Computed values

Calculations on Cs₂Cd₂SSe₂ (space group C2/m) ((100) biaxial strain, ε∥ = +2%, ε⊥ = 0) with SevenNet-0+D3(BJ) (machine-learned potential) yield an energy relative to the unstrained structure of 3.662 meV per atom and a mean in-plane stress σ∥ (positive = tensile) of 0.829 GPa.

With DFT (PBEsol), we obtain for LaBiAl₂O₆ (space group Imm2) (uniaxially strained by -3% along [100]) an energy relative to the unstrained structure of 10.12 meV per atom and a stress along the uniaxial loading direction (positive for tension) of -10.23 GPa.

Calculations on KZrF₅ (space group Immm) (biaxial ε∥ = -1%, (001) plane) with DFT (LDA) yield an energy relative to the unstrained structure of 1.701 meV per atom and a mean in-plane stress σ∥ (positive = tensile) of -1.546 GPa.

Calculations on LiF (biaxial ε∥ = +1.6%, (110) plane) with PET-OMat-S (machine-learned potential) yield an energy relative to the unstrained structure of 1.893 meV per atom and a mean in-plane stress σ∥ (positive = tensile) of 2.284 GPa.

Calculations on BaLuO₆I (space group P312) (biaxial ε∥ = +1%, (0001) plane) with PBEsol+D3(BJ) yield an energy relative to the unstrained structure of 1.953 meV per atom and a mean in-plane stress σ∥ (positive = tensile) of 2.025 GPa.

With mBEEF, we obtain for YAlF₆ (space group Fm-3m) (biaxial ε∥ = +1.5%, (001) plane) an energy relative to the unstrained structure of 5.241 meV per atom and a mean in-plane stress σ∥ (positive = tensile) of 3.737 GPa.

With DFT (r2SCAN), we obtain for MgSiO₃ post-perovskite (uniaxially strained by -1% along [010]) an energy relative to the unstrained structure of 1.196 meV per atom and a stress along the uniaxial loading direction (positive for tension) of -4.220 GPa.

With DFT (PBEsol), we obtain for SrCO₃ (space group R3m) (uniaxially strained by +2% along [1-100]) an energy relative to the unstrained structure of 1.846 meV per atom and a stress along the uniaxial loading direction (positive for tension) of 2.325 GPa.

With hybrid DFT (HSE06), we obtain for ordered Si₀.₅Ge₀.₁₂₅Sn₀.₃₇₅ (space group P2) (uniaxially strained by +1.2% along [001]) an energy relative to the unstrained structure of 1.010 meV per atom and a stress along the uniaxial loading direction (positive for tension) of 1.067 GPa.

Calculations on Al4AsSb3 (space group P-4m2) (+2% uniaxial strain along [100], other dimensions held) with DFT (LDA) yield an energy relative to the unstrained structure of 3.654 meV per atom and a stress along the uniaxial loading direction (positive for tension) of 2.114 GPa.

Calculations on Sn₃S₂Se₄ (space group P3m1) (uniaxially strained by +1% along [0001]) with rVV10 yield an energy relative to the unstrained structure of 0.213 meV per atom and a stress along the uniaxial loading direction (positive for tension) of 0.260 GPa.

With SevenNet-l3i5 (machine-learned potential), we obtain for Sc₅Co₄Ni (space group P4/mmm) (uniaxially strained by +1.6% along [100]) an energy relative to the unstrained structure of 1.305 meV per atom and a stress along the uniaxial loading direction (positive for tension) of 1.690 GPa.

With DFT (LDA), we obtain for Sn2Pb3Se2Te3 (space group R3m) (-1.6% uniaxial strain along [1-100]) an energy relative to the unstrained structure of 1.447 meV per atom and a stress along the uniaxial loading direction (positive for tension) of -0.985 GPa.

Calculations on Ga₉NAs₈ (space group P31m) (biaxial ε∥ = +1.6%, (10-10) plane) with r2SCAN+rVV10 yield an energy relative to the unstrained structure of 5.483 meV per atom and a mean in-plane stress σ∥ (positive = tensile) of 2.637 GPa.

With DFT (PBEsol), we obtain for RbK₂LaCl₆ (space group R3) (uniaxially strained by +4.5% along [0001]) an energy relative to the unstrained structure of 2.189 meV per atom and a stress along the uniaxial loading direction (positive for tension) of 0.460 GPa.

Calculations on zinc blende AlP (space group F-43m) ((110) biaxial strain, ε∥ = +1%, ε⊥ = 0) with DFT (PBEsol) yield an energy relative to the unstrained structure of 2.588 meV per atom and a mean in-plane stress σ∥ (positive = tensile) of 2.010 GPa.